Simulation summary

r²SCAN gives La3Rh2Ge4 in C2/m an avg. Bader vol. (La) of 22.6 Å^3, an avg. Bader vol. (Rh) of 20.8 Å^3 and an avg. Bader vol. (Ge) of 22.9 Å^3.

r²SCAN gives La2Cu2Ga3 in Cmcm an avg. Bader vol. (La) of 22.9 Å^3, an avg. Bader vol. (Cu) of 17.5 Å^3 and an avg. Bader vol. (Ga) of 22.0 Å^3.

r²SCAN predicts that BaMg12 in I4/mmm has an avg. Bader vol. (Ba) of 31.4 Å^3 and an avg. Bader vol. (Mg) of 20.5 Å^3.

r²SCAN predicts that Bi2SiO5 in C2/c has an avg. Bader vol. (Bi) of 18.4 Å^3, an avg. Bader vol. (Si) of 2.9 Å^3 and an avg. Bader vol. (O) of 15.6 Å^3.